{"compound": "indium gallium zinc oxide", "space_group": "No. 160", "system": "W_In, ordered model, q = +2, 1 unpaired electron(s), no phonon–free-carrier scattering, 1×10²⁰ cm⁻³ defects, direction-averaged", "method": "r²SCAN + T-matrix and Boltzmann transport", "remark": "this method missed its lab check on dopants that give free carriers; the defect's scattering is probably a little low; leaves out scattering by the defect's spin or reorientation; the change in the bonds probably reaches beyond the atoms calculated; the real, disordered material conducts heat much less well; probably a little high, from the phonon mesh", "relative lowering of the 300 K lattice thermal conductivity [%]": 26, "thermal resistivity increment ΔW (300 K) [m K/kW]": 14}